Relaxed structures from a DFT study of a neutral Se atom on Ge's site in H-covered Ge(111)

They can include metastable forms and reference structures, such as a clean host or a free molecule. Learned potentials proposed many of the starting structures, and made any amorphous part.

A slab (Ge107H18Se), relaxed in r2SCAN+rVV10 with the first 27 atoms held:
126
Lattice="12.0007 0 0 -6.0004 10.3929 0 0 0 32.5" pbc="T T F"
H 0 2.309 6
H 4 2.309 6
H 8.001 2.309 6
H -2 5.774 6
H 2 5.774 6
H 6 5.774 6
H -4 9.238 6
H 0 9.238 6
H 4 9.238 6
Ge 0 2.309 7.54
Ge 4 2.309 7.54
Ge 8.001 2.309 7.54
Ge -2 5.774 7.54
Ge 2 5.774 7.54
Ge 6 5.774 7.54
Ge -4 9.238 7.54
Ge 0 9.238 7.54
Ge 4 9.238 7.54
Ge 2 1.155 8.357
Ge 6 1.155 8.357
Ge 10.001 1.155 8.357
Ge 0 4.619 8.357
Ge 4 4.619 8.357
Ge 8.001 4.619 8.357
Ge -2 8.083 8.357
Ge 2 8.083 8.357
Ge 6 8.083 8.357
Ge 2.002 1.153 10.794
Ge 6.002 1.153 10.796
Ge 10.002 1.154 10.792
Ge 0.003 4.617 10.794
Ge 4.003 4.617 10.795
Ge 8.002 4.619 10.796
Ge -1.997 8.082 10.796
Ge 2.003 8.082 10.794
Ge 6.003 8.082 10.794
Ge 0.002 -0.001 11.607
Ge -1.996 3.462 11.61
Ge 2.005 3.462 11.612
Ge 6.004 3.462 11.615
Ge -3.997 6.928 11.615
Ge 0.005 6.926 11.611
Ge 4.005 6.926 11.612
Ge -1.998 10.39 11.615
Ge 2.004 10.391 11.61
Ge 0.001 0 14.052
Ge -1.993 3.461 14.056
Ge 2.008 3.459 14.06
Ge 6.008 3.46 14.064
Ge -3.994 6.929 14.065
Ge 0.009 6.924 14.059
Ge 4.009 6.924 14.06
Ge -1.998 10.387 14.065
Ge 2.007 10.388 14.057
Ge 0.009 2.305 14.876
Ge 4.008 2.303 14.881
Ge 8.012 2.303 14.875
Ge -1.991 5.768 14.873
Ge 2.011 5.768 14.877
Ge 6.01 5.77 14.881
Ge -4.005 9.241 14.882
Ge 0.01 9.233 14.873
Ge 4.009 9.233 14.876
Ge 0.012 2.305 17.325
Ge 4.015 2.298 17.332
Ge 8.018 2.3 17.323
Ge -1.985 5.767 17.319
Ge 2.013 5.766 17.326
Ge 6.018 5.766 17.332
Ge -4.004 9.24 17.335
Ge 0.013 9.229 17.319
Ge 4.01 9.23 17.325
Ge 6.021 1.143 18.141
Ge 10.019 1.144 18.144
Ge 0.016 4.611 18.143
Ge 4.017 4.61 18.14
Ge 8.021 4.607 18.141
Ge -1.997 8.081 18.114
Ge 2.015 8.074 18.143
Ge 2.01 1.159 18.163
Ge 6.001 8.072 18.163
Ge -1.991 8.078 20.546
Ge 6.032 1.13 20.588
Ge 10.022 1.142 20.592
Ge 2.021 1.159 20.624
Ge 4.045 4.593 20.589
Ge 8.038 4.604 20.588
Ge 0.006 4.652 20.589
Ge 1.974 8.062 20.589
Ge 6.007 8.063 20.624
Ge -1.96 3.448 21.412
Ge 6.048 3.437 21.407
Ge 2.017 3.503 21.408
Ge -3.969 6.917 21.391
Ge -0.025 6.943 21.446
Ge 3.975 6.894 21.408
Ge -5.981 10.382 21.422
Ge -1.974 10.372 21.391
Ge 2.035 10.367 21.412
Ge 6.08 3.418 23.849
Ge -3.877 6.906 23.823
Ge -1.919 10.298 23.823
Ge 2.113 3.326 23.859
Ge -1.961 3.487 23.854
Ge 0.283 6.765 23.856
Ge 4.178 6.899 23.858
Ge 2 10.348 23.854
Ge -5.952 10.365 23.865
Ge 4.125 2.188 24.63
Ge 8.079 2.264 24.634
Ge 6.169 5.727 24.63
Ge -1.843 5.809 24.595
Ge 0.047 9.085 24.595
Ge -3.942 9.204 24.624
Ge 0.022 2.309 24.655
Ge 4.011 9.219 24.655
Se 2.555 5.453 25.152
H 3.787 4.743 25.736
H -1.935 5.774 26.137
H 0.033 9.182 26.137
H 4.095 2.186 26.172
H 0.047 2.303 26.197
H 8.06 2.275 26.177
H 6.156 5.754 26.172
H -3.93 9.198 26.166
H 4.029 9.199 26.197

A slab (Ge107H18Se), relaxed in r2SCAN+rVV10 with the first 27 atoms held:
126
Lattice="12.0007 0 0 -6.0004 10.3929 0 0 0 32.5" pbc="T T F"
H 0 2.309 6
H 4 2.309 6
H 8.001 2.309 6
H -2 5.774 6
H 2 5.774 6
H 6 5.774 6
H -4 9.238 6
H 0 9.238 6
H 4 9.238 6
Ge 0 2.309 7.54
Ge 4 2.309 7.54
Ge 8.001 2.309 7.54
Ge -2 5.774 7.54
Ge 2 5.774 7.54
Ge 6 5.774 7.54
Ge -4 9.238 7.54
Ge 0 9.238 7.54
Ge 4 9.238 7.54
Ge 2 1.155 8.357
Ge 6 1.155 8.357
Ge 10.001 1.155 8.357
Ge 0 4.619 8.357
Ge 4 4.619 8.357
Ge 8.001 4.619 8.357
Ge -2 8.083 8.357
Ge 2 8.083 8.357
Ge 6 8.083 8.357
Ge 2.003 1.153 10.796
Ge 6.004 1.153 10.795
Ge 10.003 1.153 10.796
Ge 0.002 4.618 10.796
Ge 4.003 4.618 10.796
Ge 8.003 4.615 10.792
Ge -1.996 8.084 10.792
Ge 2.003 8.082 10.796
Ge 6 8.084 10.793
Ge -1.997 3.462 11.614
Ge 2.004 3.462 11.614
Ge 6.005 3.461 11.613
Ge -3.997 6.927 11.593
Ge 0.004 6.927 11.614
Ge 4.004 6.927 11.615
Ge -5.997 10.391 11.615
Ge -1.995 10.391 11.613
Ge 2.005 10.39 11.617
Ge -3.99 6.923 14.031
Ge -1.994 3.461 14.063
Ge 2.007 3.46 14.064
Ge 6.009 3.461 14.061
Ge 0.006 6.925 14.063
Ge 4.011 6.923 14.064
Ge -5.99 10.386 14.064
Ge -1.993 10.387 14.061
Ge 2.009 10.388 14.068
Ge 0.007 2.304 14.879
Ge 4.011 2.303 14.878
Ge 8.009 2.305 14.885
Ge -1.999 5.773 14.872
Ge 2.009 5.771 14.879
Ge 6.023 5.773 14.867
Ge -3.988 9.219 14.867
Ge 0.008 9.233 14.885
Ge 4.012 9.232 14.886
Ge 0.01 2.306 17.329
Ge 4.006 2.306 17.327
Ge 8.01 2.305 17.338
Ge -1.998 5.773 17.322
Ge 2.008 5.767 17.329
Ge 6.022 5.773 17.316
Ge -3.988 9.221 17.317
Ge 0.008 9.232 17.337
Ge 4.014 9.23 17.339
Ge 2.009 1.133 18.122
Ge 6.007 1.151 18.15
Ge 0.002 4.618 18.136
Ge 4.024 4.622 18.12
Ge 10.014 1.149 18.152
Ge 8.013 4.613 18.16
Ge -1.989 8.075 18.16
Ge 2.012 8.074 18.151
Ge 6.016 8.074 18.159
Ge 6.011 1.148 20.601
Ge 10.013 1.147 20.603
Ge 2.013 1.157 20.562
Ge 0.036 4.598 20.58
Ge 4.007 4.608 20.56
Ge 8.021 4.605 20.619
Ge -1.978 8.073 20.619
Ge 2.013 8.076 20.603
Ge 6.013 8.077 20.616
Ge 0.024 0.006 21.415
Ge 4.002 0.004 21.411
Ge 2.033 3.447 21.356
Ge -1.961 3.453 21.427
Ge 5.998 3.46 21.41
Ge -3.983 6.918 21.427
Ge 0.028 6.9 21.426
Ge 4.008 6.905 21.413
Ge 2.012 10.385 21.418
Ge -1.993 3.458 23.879
Ge 5.999 3.479 23.859
Ge -3.98 6.917 23.87
Ge 0.008 6.923 23.878
Ge 4.026 6.926 23.861
Ge -5.988 10.37 23.863
Ge -2.014 10.385 23.859
Ge 2.006 10.388 23.859
Se 1.965 3.48 24.226
Ge 7.994 2.304 24.644
Ge 0.001 9.243 24.644
Ge 4.007 9.232 24.643
Ge -1.984 5.763 24.676
Ge 6.018 5.776 24.669
Ge -3.994 9.22 24.669
Ge -0.155 2.181 24.844
Ge 4.122 2.238 24.79
Ge 2.033 5.965 24.838
H 7.993 2.308 26.187
H -1.986 5.765 26.218
H 6.015 5.767 26.211
H -3.987 9.227 26.212
H -0.003 9.243 26.187
H 4.016 9.226 26.186
H 4.176 2.208 26.328
H -0.278 2.11 26.378
H 2.034 6.101 26.373

A slab (Ge107H18Se), relaxed in r2SCAN+rVV10 with the first 27 atoms held:
126
Lattice="12.0007 0 0 -6.0004 10.3929 0 0 0 32.5" pbc="T T F"
H 0 2.309 6
H 4 2.309 6
H 8.001 2.309 6
H -2 5.774 6
H 2 5.774 6
H 6 5.774 6
H -4 9.238 6
H 0 9.238 6
H 4 9.238 6
Ge 0 2.309 7.54
Ge 4 2.309 7.54
Ge 8.001 2.309 7.54
Ge -2 5.774 7.54
Ge 2 5.774 7.54
Ge 6 5.774 7.54
Ge -4 9.238 7.54
Ge 0 9.238 7.54
Ge 4 9.238 7.54
Ge 2 1.155 8.357
Ge 6 1.155 8.357
Ge 10.001 1.155 8.357
Ge 0 4.619 8.357
Ge 4 4.619 8.357
Ge 8.001 4.619 8.357
Ge -2 8.083 8.357
Ge 2 8.083 8.357
Ge 6 8.083 8.357
Ge 2.004 1.153 10.794
Ge 6.004 1.153 10.794
Ge 10.002 1.155 10.796
Ge 0.003 4.618 10.797
Ge 4.004 4.617 10.794
Ge 8.004 4.617 10.795
Ge -1.997 8.082 10.795
Ge 2.001 8.082 10.796
Ge 6.002 8.083 10.792
Ge -1.996 3.463 11.617
Ge 2.005 3.461 11.612
Ge 6.005 3.461 11.612
Ge -3.998 6.927 11.607
Ge 0.003 6.926 11.617
Ge 4.004 6.926 11.608
Ge -5.996 10.391 11.608
Ge -1.995 10.39 11.612
Ge 2.004 10.391 11.614
Ge -1.995 3.463 14.068
Ge 2.01 3.459 14.061
Ge 6.009 3.459 14.06
Ge -3.999 6.928 14.053
Ge 0.004 6.924 14.068
Ge 4.008 6.925 14.053
Ge -5.993 10.388 14.053
Ge -1.991 10.388 14.06
Ge 2.007 10.389 14.062
Ge 0.011 2.301 14.874
Ge 4.012 2.303 14.879
Ge 8.009 2.303 14.885
Ge -2.004 5.776 14.881
Ge 2.013 5.769 14.874
Ge 6.007 5.768 14.873
Ge -3.992 9.235 14.873
Ge 0.01 9.234 14.885
Ge 4.011 9.232 14.872
Ge 0.014 2.295 17.322
Ge 4.023 2.296 17.329
Ge 8.01 2.3 17.336
Ge -2.017 5.783 17.331
Ge 2.02 5.769 17.322
Ge 6.013 5.766 17.321
Ge -3.987 9.231 17.321
Ge 0.013 9.234 17.336
Ge 4.018 9.228 17.319
Ge 2.023 1.145 18.144
Ge 10.016 1.141 18.141
Ge -0.001 4.62 18.085
Ge 4.02 4.604 18.144
Ge 2.02 8.077 18.141
Ge 6.018 8.073 18.141
Ge 6.018 1.144 18.171
Ge 7.997 4.605 18.166
Ge -1.989 8.093 18.166
Ge -0.063 4.656 20.514
Ge 2.04 1.115 20.599
Ge 6.018 1.145 20.623
Ge 10.019 1.131 20.587
Ge 4.054 4.605 20.599
Ge 7.965 4.6 20.622
Ge -2.001 8.124 20.622
Ge 2.03 8.079 20.587
Ge 6.032 8.065 20.587
Ge 1.956 3.49 21.207
Ge 9.996 3.45 21.367
Ge -3.972 6.913 21.423
Ge 0.01 6.94 21.367
Ge 4.029 6.916 21.404
Ge -5.975 10.374 21.404
Ge 2.026 10.378 21.431
Ge 4.04 0.023 21.534
Ge 6.001 3.418 21.534
Se 2.119 3.395 23.657
Ge -1.957 3.462 23.794
Ge 0.024 6.892 23.794
Ge 4.109 6.867 23.845
Ge -5.892 10.329 23.845
Ge -3.971 6.912 23.86
Ge 2.053 10.362 23.874
Ge 4.106 0.108 24.006
Ge 5.96 3.319 24.006
Ge 0.05 2.304 24.516
Ge 2.03 5.733 24.516
Ge 8.085 2.288 24.637
Ge -1.957 5.749 24.605
Ge 0.061 9.175 24.637
Ge 4.059 9.204 24.631
Ge 6.083 5.674 24.654
Ge -3.872 9.216 24.654
Ge 4.384 2.088 25.535
H 0.356 2.504 26.013
H 2.01 5.368 26.013
H 5.671 1.345 26.129
H -1.916 5.725 26.146
H 8.214 2.289 26.171
H 6.05 5.8 26.192
H 0.124 9.064 26.171
H -3.998 9.182 26.192
H 4.081 9.191 26.173

A slab (Ge107H18Se), relaxed in r2SCAN+rVV10 with the first 27 atoms held:
126
Lattice="12.0007 0 0 -6.0004 10.3929 0 0 0 32.5" pbc="T T F"
H 0 2.309 6
H 4 2.309 6
H 8.001 2.309 6
H -2 5.774 6
H 2 5.774 6
H 6 5.774 6
H -4 9.238 6
H 0 9.238 6
H 4 9.238 6
Ge 0 2.309 7.54
Ge 4 2.309 7.54
Ge 8.001 2.309 7.54
Ge -2 5.774 7.54
Ge 2 5.774 7.54
Ge 6 5.774 7.54
Ge -4 9.238 7.54
Ge 0 9.238 7.54
Ge 4 9.238 7.54
Ge 2 1.155 8.357
Ge 6 1.155 8.357
Ge 10.001 1.155 8.357
Ge 0 4.619 8.357
Ge 4 4.619 8.357
Ge 8.001 4.619 8.357
Ge -2 8.083 8.357
Ge 2 8.083 8.357
Ge 6 8.083 8.357
Ge 2.003 1.153 10.796
Ge 6.003 1.153 10.796
Ge 10.003 1.154 10.796
Ge 0.002 4.618 10.796
Ge 4.003 4.617 10.796
Ge 8.002 4.617 10.793
Ge -1.998 8.083 10.794
Ge 2.002 8.081 10.796
Ge 5.999 8.084 10.791
Ge -1.997 3.462 11.614
Ge 2.004 3.462 11.614
Ge 6.005 3.461 11.614
Ge -4.001 6.928 11.598
Ge 0.003 6.927 11.614
Ge 4.004 6.926 11.613
Ge -5.997 10.391 11.613
Ge -1.996 10.39 11.614
Ge 2.004 10.39 11.614
Ge -3.999 6.927 14.042
Ge -1.993 3.462 14.063
Ge 2.008 3.46 14.063
Ge 6.008 3.461 14.063
Ge 0.005 6.923 14.063
Ge 4.008 6.923 14.062
Ge -5.992 10.388 14.062
Ge -1.994 10.387 14.063
Ge 2.008 10.388 14.063
Ge 0.009 2.304 14.879
Ge 4.01 2.304 14.881
Ge 8.01 2.304 14.881
Ge -2.004 5.776 14.868
Ge 2.009 5.769 14.879
Ge 6.013 5.77 14.879
Ge -3.991 9.228 14.879
Ge 0.009 9.232 14.881
Ge 4.011 9.232 14.879
Ge 0.007 2.303 17.329
Ge 4.02 2.298 17.332
Ge 8.015 2.304 17.332
Ge -2.003 5.775 17.318
Ge 2.008 5.771 17.329
Ge 6.012 5.767 17.334
Ge -3.989 9.23 17.334
Ge 0.011 9.228 17.332
Ge 4.016 9.229 17.33
Ge 10.014 1.143 18.149
Ge 2.014 1.153 18.144
Ge 0 4.618 18.122
Ge 4.007 4.607 18.145
Ge 2.016 8.077 18.149
Ge 6.021 1.143 18.151
Ge 8.012 4.611 18.157
Ge -1.987 8.076 18.157
Ge 6.015 8.074 18.158
Ge -0.062 4.655 20.546
Ge 2.024 1.043 20.58
Ge 6.027 1.139 20.6
Ge 10.021 1.145 20.598
Ge 8.022 4.608 20.607
Ge 4.108 4.654 20.582
Ge -1.98 8.069 20.607
Ge 2.018 8.071 20.598
Ge 6.022 8.071 20.607
Ge 6.035 3.443 21.432
Ge -1.979 3.452 21.416
Ge -3.978 6.915 21.428
Ge 0.021 6.916 21.416
Ge 4.019 6.924 21.433
Ge -5.986 10.377 21.431
Ge -1.966 10.374 21.431
Ge 2.027 10.378 21.426
Se 2.046 3.438 21.636
Ge 6.04 3.448 23.875
Ge -1.955 3.452 23.859
Ge -3.969 6.911 23.87
Ge 0.033 6.896 23.859
Ge 4.033 6.906 23.875
Ge -5.964 10.376 23.872
Ge -1.967 10.367 23.874
Ge 2.033 10.374 23.868
Ge 2.065 3.429 24.25
Ge 8.049 2.293 24.644
Ge 0.037 9.205 24.643
Ge 4.036 9.218 24.649
Ge -0.01 2.262 24.741
Ge -1.968 5.755 24.654
Ge 2.035 5.809 24.744
Ge 6.036 5.756 24.66
Ge -3.967 9.216 24.659
Ge 4.116 2.243 24.768
H 8.056 2.3 26.186
H -1.96 5.75 26.196
H 6.032 5.753 26.202
H -3.967 9.221 26.202
H 0.034 9.196 26.185
H 4.038 9.219 26.192
H 4.301 2.134 26.296
H -0.184 2.175 26.272
H 2.022 6.003 26.275

A slab (Ge107H18Se), relaxed in r2SCAN+rVV10 with the first 27 atoms held:
126
Lattice="12.0007 0 0 -6.0004 10.3929 0 0 0 32.5" pbc="T T F"
H 0 2.309 6
H 4 2.309 6
H 8.001 2.309 6
H -2 5.774 6
H 2 5.774 6
H 6 5.774 6
H -4 9.238 6
H 0 9.238 6
H 4 9.238 6
Ge 0 2.309 7.54
Ge 4 2.309 7.54
Ge 8.001 2.309 7.54
Ge -2 5.774 7.54
Ge 2 5.774 7.54
Ge 6 5.774 7.54
Ge -4 9.238 7.54
Ge 0 9.238 7.54
Ge 4 9.238 7.54
Ge 2 1.155 8.357
Ge 6 1.155 8.357
Ge 10.001 1.155 8.357
Ge 0 4.619 8.357
Ge 4 4.619 8.357
Ge 8.001 4.619 8.357
Ge -2 8.083 8.357
Ge 2 8.083 8.357
Ge 6 8.083 8.357
Ge 2.002 1.153 10.796
Ge 6.002 1.154 10.796
Ge 10.003 1.154 10.796
Ge 0.002 4.618 10.797
Ge 4.003 4.618 10.796
Ge 8.001 4.617 10.793
Ge -1.998 8.084 10.793
Ge 2.002 8.082 10.796
Ge 5.999 8.084 10.791
Ge -1.998 3.463 11.614
Ge 2.004 3.462 11.614
Ge 6.004 3.462 11.614
Ge -4 6.928 11.596
Ge 0.003 6.927 11.614
Ge 4.004 6.927 11.614
Ge -5.997 10.391 11.614
Ge -1.996 10.391 11.614
Ge 2.004 10.391 11.615
Ge -3.998 6.927 14.04
Ge -1.995 3.463 14.063
Ge 2.007 3.46 14.064
Ge 6.008 3.462 14.063
Ge 0.004 6.925 14.063
Ge 4.009 6.924 14.062
Ge -5.992 10.388 14.062
Ge -1.994 10.388 14.063
Ge 2.007 10.389 14.065
Ge 0.007 2.304 14.878
Ge 4.01 2.304 14.881
Ge 8.009 2.305 14.883
Ge -2.004 5.776 14.869
Ge 2.009 5.77 14.878
Ge 6.015 5.772 14.878
Ge -3.991 9.227 14.878
Ge 0.008 9.233 14.883
Ge 4.01 9.233 14.882
Ge 0.006 2.303 17.328
Ge 4.016 2.301 17.332
Ge 8.012 2.306 17.335
Ge -2.003 5.776 17.321
Ge 2.009 5.773 17.328
Ge 6.013 5.77 17.333
Ge -3.991 9.229 17.333
Ge 0.009 9.23 17.335
Ge 4.014 9.23 17.334
Ge 2.012 1.152 18.142
Ge 0.003 4.618 18.122
Ge 4.008 4.61 18.142
Ge 6.016 1.146 18.154
Ge 10.012 1.146 18.152
Ge 8.011 4.613 18.161
Ge -1.989 8.078 18.16
Ge 2.014 8.078 18.152
Ge 6.013 8.076 18.162
Ge 2.019 1.059 20.577
Ge 6.022 1.143 20.603
Ge 10.019 1.146 20.601
Ge 8.02 4.609 20.612
Ge -0.055 4.651 20.55
Ge 4.093 4.652 20.577
Ge -1.981 8.072 20.612
Ge 2.017 8.073 20.601
Ge 6.018 8.074 20.612
Ge 6.025 3.447 21.433
Ge -1.978 3.452 21.422
Ge -3.981 6.918 21.428
Ge 0.022 6.916 21.422
Ge 4.016 6.922 21.434
Ge -5.986 10.383 21.434
Ge -1.973 10.38 21.433
Ge 2.022 10.38 21.425
Se 2.036 3.444 21.655
Ge 6.027 3.45 23.876
Ge -1.958 3.452 23.865
Ge -3.974 6.914 23.869
Ge 0.032 6.899 23.865
Ge 4.024 6.906 23.876
Ge -5.968 10.384 23.876
Ge -1.974 10.377 23.876
Ge 2.029 10.377 23.866
Ge 2.051 3.436 24.311
Ge 8.039 2.297 24.641
Ge 0.03 9.212 24.641
Ge 4.032 9.22 24.645
Ge -1.973 5.759 24.652
Ge 6.031 5.759 24.657
Ge -3.972 9.22 24.657
Ge 4.11 2.247 24.79
Ge -0.025 2.261 24.773
Ge 2.03 5.82 24.773
H 8.044 2.3 26.183
H -1.967 5.755 26.195
H 6.03 5.757 26.2
H -3.971 9.222 26.199
H 0.031 9.206 26.183
H 4.032 9.22 26.188
H -0.251 2.139 26.295
H 4.343 2.112 26.31
H 2.023 6.077 26.295

A slab (Ge107H18Se), relaxed in r2SCAN+rVV10 with the first 27 atoms held:
126
Lattice="12.0007 0 0 -6.0004 10.3929 0 0 0 32.5" pbc="T T F"
H 0 2.309 6
H 4 2.309 6
H 8.001 2.309 6
H -2 5.774 6
H 2 5.774 6
H 6 5.774 6
H -4 9.238 6
H 0 9.238 6
H 4 9.238 6
Ge 0 2.309 7.54
Ge 4 2.309 7.54
Ge 8.001 2.309 7.54
Ge -2 5.774 7.54
Ge 2 5.774 7.54
Ge 6 5.774 7.54
Ge -4 9.238 7.54
Ge 0 9.238 7.54
Ge 4 9.238 7.54
Ge 2 1.155 8.357
Ge 6 1.155 8.357
Ge 10.001 1.155 8.357
Ge 0 4.619 8.357
Ge 4 4.619 8.357
Ge 8.001 4.619 8.357
Ge -2 8.083 8.357
Ge 2 8.083 8.357
Ge 6 8.083 8.357
Ge 2.003 1.152 10.796
Ge 6.004 1.153 10.797
Ge 10.004 1.152 10.796
Ge 0.004 4.617 10.797
Ge 4.004 4.617 10.796
Ge 8.003 4.618 10.796
Ge -1.998 8.081 10.796
Ge 2.004 8.081 10.796
Ge 6.002 8.082 10.783
Ge -1.996 3.461 11.615
Ge 2.006 3.461 11.615
Ge 6.005 3.462 11.616
Ge 0.005 6.926 11.615
Ge 4.011 6.928 11.606
Ge 7.997 6.93 11.604
Ge -5.995 10.384 11.606
Ge -1.996 10.39 11.616
Ge 2.006 10.389 11.616
Ge -1.993 3.462 14.065
Ge 2.005 3.461 14.065
Ge 6.007 3.461 14.067
Ge 0.006 6.923 14.065
Ge 4.012 6.928 14.052
Ge 7.994 6.932 14.05
Ge -5.995 10.383 14.052
Ge -1.995 10.388 14.067
Ge 2.009 10.388 14.066
Ge 0.008 2.294 14.869
Ge 4.007 2.305 14.884
Ge 8.01 2.304 14.882
Ge -2.008 5.778 14.86
Ge 2.017 5.774 14.869
Ge 6.006 5.769 14.887
Ge -3.994 9.235 14.887
Ge 0.009 9.232 14.882
Ge 4.011 9.232 14.885
Ge 0.012 2.289 17.313
Ge 4.016 2.3 17.335
Ge 8.012 2.3 17.333
Ge -2.013 5.781 17.301
Ge 2.025 5.774 17.312
Ge 6.009 5.764 17.343
Ge -3.988 9.235 17.342
Ge 0.014 9.232 17.333
Ge 4.015 9.23 17.338
Ge 0.001 4.62 17.987
Ge 6.017 1.145 18.159
Ge 10.015 1.149 18.155
Ge 2.016 1.155 18.162
Ge 4.007 4.605 18.162
Ge 8.016 4.606 18.156
Ge -1.982 8.076 18.156
Ge 2.012 8.074 18.154
Ge 6.016 8.074 18.159
Ge 2.027 1.134 20.617
Ge 6.025 1.14 20.61
Ge 10.022 1.128 20.607
Se 0.018 4.607 20.638
Ge 4.031 4.605 20.617
Ge 8.016 4.608 20.61
Ge -1.984 8.074 20.61
Ge 2.034 8.076 20.607
Ge 6.023 8.07 20.609
Ge 6.026 3.446 21.432
Ge -3.977 6.914 21.434
Ge 4.027 6.912 21.435
Ge -5.974 10.377 21.435
Ge -1.973 10.378 21.432
Ge 2.024 10.378 21.435
Ge 2.152 3.376 21.539
Ge 9.91 3.377 21.507
Ge 0.03 7.047 21.504
Ge -1.982 3.438 23.933
Ge 6.032 3.443 23.876
Ge -3.976 6.914 23.875
Ge 0.03 6.922 23.93
Ge 4.032 6.914 23.876
Ge -5.973 10.371 23.877
Ge -1.967 10.374 23.876
Ge 2.025 10.377 23.88
Ge 2.055 3.432 23.962
Ge 0.031 2.278 24.684
Ge 4.065 2.271 24.715
Ge 8.014 2.281 24.7
Ge -1.98 5.761 24.675
Ge 2.042 5.761 24.684
Ge 6.03 5.752 24.66
Ge -3.968 9.221 24.66
Ge 0.031 9.237 24.698
Ge 4.028 9.221 24.663
H 0.017 2.256 26.226
H 7.959 2.258 26.244
H -1.991 5.769 26.218
H 2.053 5.785 26.226
H 6.032 5.756 26.203
H -3.97 9.217 26.203
H 4.033 9.218 26.205
H 0.023 9.294 26.242
H 4.143 2.226 26.257

A slab (Ge107H18Se), relaxed in r2SCAN+rVV10 with the first 27 atoms held:
126
Lattice="12.0007 0 0 -6.0004 10.3929 0 0 0 32.5" pbc="T T F"
H 0 2.309 6
H 4 2.309 6
H 8.001 2.309 6
H -2 5.774 6
H 2 5.774 6
H 6 5.774 6
H -4 9.238 6
H 0 9.238 6
H 4 9.238 6
Ge 0 2.309 7.54
Ge 4 2.309 7.54
Ge 8.001 2.309 7.54
Ge -2 5.774 7.54
Ge 2 5.774 7.54
Ge 6 5.774 7.54
Ge -4 9.238 7.54
Ge 0 9.238 7.54
Ge 4 9.238 7.54
Ge 2 1.155 8.357
Ge 6 1.155 8.357
Ge 10.001 1.155 8.357
Ge 0 4.619 8.357
Ge 4 4.619 8.357
Ge 8.001 4.619 8.357
Ge -2 8.083 8.357
Ge 2 8.083 8.357
Ge 6 8.083 8.357
Ge 2.002 1.152 10.794
Ge 6.001 1.152 10.796
Ge 10 1.152 10.796
Ge 0.001 4.616 10.796
Ge 4.003 4.618 10.796
Ge 8.001 4.616 10.796
Ge -1.998 8.082 10.793
Ge 2.003 8.081 10.796
Ge 6.012 8.087 10.79
Ge 0.002 0.002 11.615
Ge -1.998 3.461 11.615
Ge 2.002 3.458 11.611
Ge 6.003 3.46 11.615
Ge -3.993 6.923 11.615
Ge 0 6.925 11.611
Ge 4.017 6.933 11.596
Ge -1.999 10.389 11.614
Ge 2.001 10.389 11.616
Ge 4.042 6.945 14.035
Ge 0.005 0.001 14.065
Ge 2.008 3.462 14.058
Ge 6.004 3.457 14.064
Ge 9.996 3.454 14.065
Ge -3.991 6.921 14.065
Ge 0.008 6.922 14.059
Ge -1.999 10.385 14.063
Ge 2.003 10.386 14.064
Ge 2.045 5.79 14.813
Ge 0.003 2.313 14.886
Ge 4.004 2.3 14.88
Ge 7.999 2.298 14.891
Ge -1.989 5.759 14.888
Ge 6.015 5.763 14.889
Ge -3.998 9.23 14.881
Ge 0.002 9.229 14.881
Ge 4.008 9.242 14.89
Ge 2.057 5.79 17.245
Ge -0.025 2.246 17.348
Ge 4.007 2.293 17.33
Ge 8.002 2.297 17.341
Ge 6.012 5.753 17.342
Ge -4.018 9.217 17.33
Ge 0.001 9.228 17.33
Ge 3.997 9.239 17.344
Ge -2.059 5.765 17.35
Ge 0.024 4.619 17.941
Ge 2.006 1.133 18.142
Ge 4.008 4.598 18.149
Ge -2.006 8.078 18.141
Ge 6.002 1.138 18.161
Ge 9.972 1.136 18.222
Ge 7.981 4.582 18.221
Ge 1.999 8.074 18.15
Ge 5.986 8.061 18.162
Se 0.869 5.096 20.215
Ge 1.942 1.077 20.586
Ge 5.987 1.125 20.611
Ge 4.087 4.585 20.604
Ge -2.082 8.038 20.585
Ge 2.033 8.147 20.606
Ge 5.983 8.058 20.612
Ge 9.971 1.278 20.676
Ge 8.094 4.508 20.675
Ge 8.015 0.037 21.439
Ge 2.147 3.358 21.449
Ge 6.052 3.423 21.437
Ge -1.738 3.609 21.425
Ge 7.951 6.841 21.422
Ge 3.985 6.897 21.417
Ge 0 7.074 21.446
Ge -2.019 10.357 21.416
Ge 5.917 10.37 21.422
Ge 9.865 3.365 23.842
Ge 1.891 3.417 23.876
Ge 5.956 3.408 23.878
Ge -0.079 6.821 23.872
Ge 3.975 6.891 23.855
Ge 7.969 6.882 23.866
Ge -2.048 10.343 23.855
Ge 1.947 10.343 23.879
Ge 5.961 10.359 23.866
Ge 3.931 2.269 24.616
Ge 1.97 5.734 24.62
Ge 5.966 5.724 24.646
Ge -4.046 9.191 24.642
Ge -0.052 9.159 24.617
Ge 3.961 9.195 24.646
Ge 7.909 2.229 24.741
Ge -0.115 2.269 24.668
Ge -2.076 5.66 24.668
H -0.01 2.255 26.207
H 3.898 2.268 26.159
H 1.952 5.722 26.162
H 5.959 5.737 26.188
H -2.031 5.76 26.207
H -0.068 9.126 26.159
H -4.019 9.203 26.184
H 3.972 9.179 26.189
H 7.833 2.186 26.282
